{"formula": "α-cristobalite SiO2(101) with 4.9 single silanols per nm²", "case": "reaction O-H* + SiPh(OMe)3 → O-Si(OMe)3* + C6H6 (first ligand exchange), 1.63 nm² cell", "xc": "ωB97M-V//r2SCAN+rVV10", "remark": "not checked against measurements", "adsorption energy before reaction (negative if bound) [eV]": -1.17, "ΔE_rxn from the separated reactants to the separated products [eV]": -2.02, "reaction energy from separated reactants to adsorbed products, before desorption [eV]": -2.27, "energy required to desorb the gaseous product [eV]": 0.26}
{"formula": "Si(100)-(2×1), with one F on each dimer atom", "case": "etch step F2(g) → F (on a further Si and a further Si) + F (on its neighbour Si), with the surface's Si-Si parted (the first reaction of F2 near the Si-Si dimer bond of (*Ge)(*Si)(*SiF)SiF; Ge in place of one of the site's Si neighbours), 1.18 nm² cell", "xc": "r2SCAN+rVV10", "remark": "not checked against measurements", "adsorption energy before reaction (negative if bound) [eV]": -0.19, "ΔE_rxn (separated reactants → product) [eV]": -6.79}
{"formula": "Ge(100)-(2×1):Cl with one Cl on each dimer atom", "case": "etch step (*Ge)2GeCl2 + HCl(g) → (*Ge)GeCl3 + *GeH (HCl breaking the Ge-Ge back bond; once the site has reacted with 1 HCl), 1.28 nm^2 surface supercell", "xc": "rev-vdW-DF2//r2SCAN+rVV10", "remark": "not checked against measurements; includes the strain of a crowded layer", "adsorption energy before reaction (negative if bound) [eV]": -0.17, "ΔE_rxn (separated reactants → product) [eV]": -0.08}
{"formula": "clean Ge(001)-(2×1) surface with Si as the topmost atomic layer", "case": "reaction SiHCl3(g) → SiHCl2* + Cl* (dissociative adsorption; the two halves go to facing atoms of two dimer rows) at whichever two nearby dimer atoms give the lowest path (bare Si and bare Si), periodic surface cell, 2.56 nm²", "xc": "RPBE//r2SCAN+rVV10", "remark": "not checked against measurements", "adsorption energy before reaction (negative if bound) [eV]": 0.46, "reaction energy ΔE, separated reactants → product [eV]": -0.97, "reaction energy ΔE, separated reactants → product, at the most favorable site found [eV]": -1.50}